Simulation summary

HSE06 predicts that a Hf atom (bonded to 6 O at 1.91 to 2.41 Å; 4.2 Å from the defect's centre; 4.1 Å into the amorphous HfO2 from the interface) at an O vacancy with added H (charge +3; 5.1 Å into the amorphous HfO2 from the interface) in a stack of amorphous HfO2 on amorphous InGaZn4O7 (remark: one small model of the interface; includes a wider rearrangement of the stack; atoms move off their sites; the passivant doesn't stay bonded at the defect; the defect has rebonded away from its first site) has a net charge on Hf from ground-state IAO population analysis of 1.54 e. HSE06 gives a Hf atom (bonded to 5 O at 2.01 to 2.17 Å and 1 Hf at 3.46 Å; 2.0 Å from the defect's centre; 6.7 Å into the amorphous HfO2 from the interface) at an O vacancy (charge 0; 6.6 Å into the amorphous HfO2 from the interface) in a stack of HfO2-covered Si(001) (remark: one small model of the interface) a net charge on Hf from ground-state IAO population analysis of 1.30 e.